Computed values

wurtzite gallium nitride, S_N–Li_Ga center, spin magnetic moments of 1 and 0 μB in charge states 0 and -1, respectively by HSE06 -> (0/-1) CTL above the VBM 0.79 eV, (0/-1) CTL below the CBM 2.42 eV
monoclinic HfO2 (space group P21/c), In on Hf's site next to Sn on Hf's site, charge 0, spin 1/2, about C1 symmetry, nucleus: O with 2 Hf at 2.01 to 2.04 Å and 1 In at 2.20 Å, 2.8 Å from the atom with the most spin by r2SCAN on HSE06 geometries (remark: a lower, rearranged state exists; in a test radical the isotropic part was over 25% off the all-electron value) -> isotropic hyperfine interaction with the oxygen-17 nucleus -5.83 MHz, ¹⁷O dipolar hyperfine coupling T (A∥ = a_iso + 2T) -7.84 MHz
clean GaAs(110), Cl atom (in Cl3Ti; bonded to Ti; one of 3 alike) of the adsorbed product of the step TiCl4 → TiCl3* + Cl*, adsorbed at a surface density of 0.74 × 10¹⁴ per cm² by r2SCAN ΔSCF on r2SCAN+rVV10 geometries (remark: not checked against measurements; the product may have lower forms) -> initial-state contribution to the Cl 2p3/2 core-level shift relative to Cl bonded to Ti in gas-phase TiCl₄ 0.32 eV
WF₆ adsorbed on the clean GaSb(110) surface, molecularly adsorbed at 0.63 per nm² by r2SCAN+rVV10 (remark: the gap nearly closes, so it's sensitive to the cell and method) -> deformation energy of the substrate 0.01 eV, ΔE_def of the adsorbate 0.07 eV, E_int between the deformed adsorbate and surface -0.53 eV, non-local van der Waals contribution to the adsorption energy -0.24 eV
gas-phase dissociative electron attachment e⁻ + PH2(hmds) → PH(hmds)⁻ + H, hmds: bis(trimethylsilyl)amido by ωB97M-V//ωB97X-D3(BJ) (remark: not checked against measurements) -> thermochemical threshold at 0 K 2.01 eV
Ga-Zn-O in the amorphous phase (Ga:Zn at. ratio 1:1), O atom (bonded to 3 Ga; 3.68 Å from the defect) at interstitial H (charge +1; as a hydroxyl; nearest metals Ga at 2.4 Å, Zn at 2.7 Å, Ga at 2.8 Å, Zn at 2.8 Å and Ga at 3.4 Å) by HSE06 on r2SCAN geometries (remark: such values missed their lab check; a learned potential made the glass) -> C_Q(¹⁷O) 5.52 MHz
polar orthorhombic (Pca21) Hf0.5Zr0.5O2 with Sc on 9.38% of the cation sites and P on 9.38% of the cation sites, stress-free, one quasi-random Hf13Zr13Sc3P3O64 cell, uniform polarization reversal with oxygen crossing the cation planes, through Pbcm by r2SCAN+rVV10 (remark: not checked against measurements) -> polarization switching barrier 144.7 meV per formula unit, ΔE(reversed − initial), same dopant site occupancy -0.9 meV per formula unit, ½ΔP on switching, c-axis component 82.6 μC cm⁻²
aqueous cleavage of the Si-C bond of SiF3-CH2SiH3 (a cluster model of SiC or SiCO) by water (helped by ethylenediamine), 3 extra explicit H2O, [etchant] = 1 M, associative pathway by r2SCAN-D4/SMD//B3LYP-D4 (remark: this method missed its lab check) -> relative Gibbs energy of the pre-reactive complex (25 °C, separated reactants as zero) 26.5 kJ/mol, Gibbs free energy of the first transition state (Si-O bond formation and H transfer) relative to the separated reactants at 25 °C 31.1 kJ/mol, Gibbs energy change from the separated reactants to the first intermediate (adduct) at 25 °C -30.8 kJ/mol, relative Gibbs energy of TS2 (Si-O formation and H transfer, 25 °C, separated reactants = 0) 7.7 kJ/mol, relative Gibbs energy of the adduct INT2 (25 °C, separated reactants as zero) -2.4 kJ/mol, Gibbs energy of the third transition state relative to the separated reactants (Si-C breaking and H transfer, 25 °C) 94.0 kJ/mol
F interstitial in an amorphous In-Ga mixed oxide (In:Ga = 1:2 by moles of metal) by DD-PBE0 (remark: a learned potential made the glass; not checked against measurements; a lower hop is often missed; one hop doesn't show how mobile it is) -> SD of the lowest hop barrier over sites, F hopping at charge -1 0.40 eV
initially bare rutile SnO2(110), after replacing 2.3 O per nm² by S, 1.29 nm² cell by HSE06//r2SCAN+rVV10 (remark: sensitive to the slab's thickness) -> shift of the vacuum level from the unmodified surface, relative to the potential deep in the slab 0.08 eV
CO adsorbed on Si-terminated PtSi(011) (axes b < a < c) precovered with 15.8 Si per nm², 1.58 nm² cell by rev-vdW-DF2 (remark: this method missed its lab check on clean surfaces; the surface itself rearranges; the search may have missed a lower arrangement of the layer) -> surface binding energy of the adsorbate, Eb (negative if bound) -0.89 eV, adsorption energy relative to that on the clean surface (positive = destabilized) -0.24 eV
adlayer of NiCp on Al-terminated Ni2Al3(10-11), in-plane cell area 1.93 nm² by rev-vdW-DF2 (remark: not checked against measurements; lies above a mixture of thinner and denser layers in rev-vdW-DF2) -> E_form per adsorbate (mean, 4.1 nm⁻², reference states Ni(s), CH₄(g), H₂(g)) 4.45 eV
thermal ALD of TiSi on Si-terminated TiSi(210) (axes b < c < a) from Ti(C6H6)2, then SiH4, doses: 10 Pa for 2 s then 100 Pa for 10 s, with 5 s purges by a mean-field microkinetic model on rev-vdW-DF2 (worse than guessing on published processes) (remark: this model missed its lab check; the model has no sink for the precursor's carbon, so any that stays limits growth; no growth of TiSi, with solid SiC favoured; that may be false, as this functional puts deposition too far uphill; not yet steady) -> net number of Si atoms deposited per unit area per cycle at 400 °C 0.00 atoms/nm², net number of Ti atoms deposited per unit area per cycle at 400 °C 0.00 atoms/nm²
the gas-phase dissociative electron attachment e⁻ + Cr(C6H6)(CO)3 → Cr(CO)3⁻ + C6H6 by r2SCAN-D4//ωB97X-D3(BJ) (remark: not checked against measurements; the double hybrid and the other functionals disagree; a ground state's spin is unsure) -> thermochemical threshold at 0 K 1.52 eV
wurtzite aluminum nitride, Mg_Al–Mg_Al center, charge -1, spin 1/2, about Cs symmetry, nucleus: N with 3 Al at 1.85 to 1.87 Å and 1 Mg at 2.06 Å, 3.12 Å from the atom with the most spin by HSE06 -> a_iso(¹⁴N) 5.00 MHz, dipolar hyperfine coupling T of ¹⁴N (A∥ = A_iso + 2T) 4.23 MHz, ¹⁴N nuclear quadrupole coupling constant 0.44 MHz, η_EFG 0.76, N↑ − N↓ in the atom's Voronoi cell 0.079 electrons, net s-electron spin within the atom's projector augmented-wave sphere 0.003 electrons
the gas-phase dissociative electron attachment e⁻ + PdH(hfac) → PdH + hfac⁻, hfac: hexafluoroacetylacetonato by PBE0-D3(BJ)//ωB97X-D3(BJ) (remark: not checked against measurements) -> thermochemical threshold at 0 K -1.22 eV
an isolated pair of neutral Re and Os atoms, lowest electronic state found, classical scattering by the repulsive part of the potential, by centre-of-mass energy by scalar-relativistic ωB97M-V (remark: not checked against measurements) -> elastic momentum-transfer cross section Qm at 100 eV 5.09 Å², elastic momentum-transfer cross section Qm at 300 eV 3.54 Å², elastic momentum-transfer cross section Qm at 1000 eV 2.17 Å², elastic momentum-transfer cross section Qm at 3000 eV 1.29 Å²
Al₃Ru₂ (space group I4/mmm), vacancy-assisted indium migration, replacing ruthenium, with a ruthenium-site vacancy as its partner by r²SCAN -> m_In at the TS 0 μB, saddle-point relaxation volume 14.5 Å³, minimum In-Al distance at the transition state 2.73 angstrom, minimum In-Ru distance at the transition state 2.94 angstrom
a-InGaZnO₄ surface at a coverage of 6.9 OH/nm², band of the Hf-O stretch of OH bonded to Hf and In (mixed with the In-O stretch of OH bonded to Hf and In; one mode per cell) at the reacting site after the step O-HfCl3* + H2O → O-HfCl2(OH)* + HCl (earlier: HfCl4 binds at O-H and loses Cl as HCl), in-plane cell area of 1.2 nm² by PBEsol (remark: such values missed their lab check in r2SCAN+rVV10; one small patch, and a learned potential made the glass; other bonds also changed, which the equation doesn't show; the product may have lower forms; less sure, as it couples to atoms that were held) -> vibrational frequency in the harmonic approximation 348 cm⁻¹
gas-phase oxidative addition Rh(MeCp) + CH3OH → RhH(CH3O)(MeCp) by r2SCAN-D4//ωB97X-D3(BJ) (remark: the same calculation in ωB97M-V missed its lab check on activation energies) -> ΔH‡(298 K) relative to separated reactants on the triplet surface -20.6 kJ/mol
ordered Hf₀.₅Zr₀.₅O₂ (space group Pc), N_O, on the O sublattice with 1 Hf and 2 Zr neighbours, average bond length 2.11 Å, total magnetization 0 μB for q = +3 and 1 μB for q = +2, in a metastable structure at q = +2 by DD-r2SCAN (remark: it has rearranged away from the named sites; a lower electronic state was found; one vibration describes it poorly; such values missed their lab check) -> Huang–Rhys factor in charge state +3, starting from the geometry of charge state +2 33, effective harmonic phonon energy of the q = +3 potential energy curve in the +3/+2 configuration coordinate diagram 72 meV, Huang–Rhys factor in charge state +2, starting from the geometry of charge state +3 100, effective harmonic phonon energy of the q = +2 potential energy curve in the +3/+2 configuration coordinate diagram 35 meV
alpha-aluminum oxide, Zr_Al–Y_Al center, charge 0, spin 1/2, about C3 symmetry, nucleus: Zr with 6 O at 2.05 to 2.16 Å, part of the defect and with the most spin by DD-PBE0 on HSE06 geometries -> N↑ − N↓ in the atom's Voronoi cell 0.618 electrons
the reaction RhCl(PF3)2* → Rh(PF3)2* + Cl* on Rh(111) precovered with 7.6 CO per nm², 1.57 nm² cell by harmonic transition-state theory on rev-vdW-DF2 (remark: this method missed its lab check on clean surfaces' barriers; may be too fast, as any rise to the separated fragments isn't counted) -> log10(kf/s⁻¹) at 200 °C 10.5, log10(kf/s⁻¹) at 300 °C 10.9, log10(kf/s⁻¹) at 400 °C 11.2, log10 of the reactive sticking coefficient at 300 °C, neglecting site blocking by the layer 0.0
MgAl2O4 spinel (space group Fd-3m), S on O's site by HSE06 (remark: a further charge may be stable) -> most positive stable charge state 4 e, lowest stable net charge 0.00 e
self-trapped holes (a peroxide at charge +2) in amorphous Ga-Zn oxide (Ga:Zn = 5:1), on atoms within a few Å of an O site at the top of the valence band, originally bonded to Ga at 1.82 Å, Ga at 1.86 Å, Ga at 1.92 Å by HSE06 (relaxed in HSE06) (remark: a learned potential made the glass; not checked against measurements, and a related check on crystals missed; one site in one model) -> correlation energy U including structural relaxation -1.36 eV
P42/mnm bct ZnO (100) film, free-standing, 6 cation layers, hkl for a 5.5 × 5.5 × 3.3 Å cell, 2×1 in-plane cell, +2 H₂O per face per 36 Å² by r2SCAN+rVV10 (remark: not checked against measurements) -> avg. bond length of surface O (CN = 3) 1.92 angstrom, avg. Bader charge of surface O (CN = 3) -1.25 e, avg. bond length of surface O (CN = 4) 1.98 angstrom, avg. Bader charge of surface O (CN = 4) -1.27 e, average bond length d_avg between surface OH and its 1 coordinating cation 1.95 angstrom, average Bader charge on surface OH species coordinated to 1 metal atom -0.69 e
adsorbate-free Ir(111), band of the skeletal bend at N bonded to two C and two Ir (mixed with the antisymmetric Ir-N stretch of N bonded to two C and two Ir; skeletal bend at Ir bonded to 9 Ir and N; the lower in wavenumber of 2 such; one mode per cell) at the reacting site after the step SiMe3* → SiMe2* + Me* (earlier: SiMe3(NMe2) dissociates at its bond to NMe2), in-plane cell area of 1.0 nm² by rev-vdW-DF2 (remark: not checked against measurements; the product may have lower forms) -> integrated IR absorption intensity per cell, polarised along the surface normal 0.0 km/mol
hydrogen interstitial (H_i) in a-In-Hf-Zn-O with In:Hf:Zn = 3:1:2, mean across samples by DD-PBE0 + transition-state theory with r2SCAN prefactors (remark: a learned potential made the glass; the activation energy is too high, to judge by measurements on In-Ga-Zn oxides) -> Ea of defect diffusion in charge state +1, 100–400 °C 1.27 eV
bixbyite yttria, Zr_Y–Si_Y center, most favourable atomic arrangement for each defect charge by HSE06 (remark: the supercell may bias an open shell's anisotropy; not checked against measurements) -> lower bound over defect orientations of the formation energy change per unit tensile biaxial strain in the (001) plane, charge -1, Fermi level at VBM -71 meV/%, (dE_f/dε_∥)_max over orientations, (001) biaxial strain, tension positive, q = -1, EF = E_VBM 83 meV/%, rate of change of the formation energy with uniaxial-stress tensile strain along [110], q = -1, Fermi energy at the valence band edge, lowest value over orientations -44 meV/%, formation energy change per unit tensile strain under [110] uniaxial stress, highest value over orientations, q = -1, EF at the valence band maximum 97 meV/%
interstitial Cl near the interface of amorphous HfO2 on amorphous InGaZn4O7, 3.2 Å into the amorphous InGaZn4O7 from interface 2, bonded to 3 Hf + 1 In + 1 Zn at charge +3, bonded to 2 Zn at charge -1 by TASK (remark: one site in one model; the glass itself may hold the carrier; not converged with the cell's size; the same calculation in HSE06 missed its lab check) -> +1/-1 CTL referenced to the VBM of amorphous InGaZn₄O₇ 0.39 eV
Ga-Zn-O in the amorphous phase (Ga:Zn at. ratio 1:2), Ga atom (bonded to 4 O; 3.98 Å from the defect) at interstitial H (charge -1; as H on metal; nearest metals Zn at 1.6 Å, Zn at 1.7 Å, Zn at 2.9 Å, Zn at 3.1 Å and Ga at 3.2 Å) by r²SCAN (remark: such values missed their lab check; a learned potential made the glass; usually not the lowest form at this charge) -> gallium-71 quadrupolar coupling C_Q 26.2 MHz, quadrupolar asymmetry 0.37
ZrN (space group Fm-3m), Be migration by the vacancy mechanism, on N's site, paired with a vacancy of N by PBEsol on r2SCAN geometries (remark: the same calculation in r2SCAN missed its lab check) -> diffusion activation energy at constant vacancy concentration 2.92 eV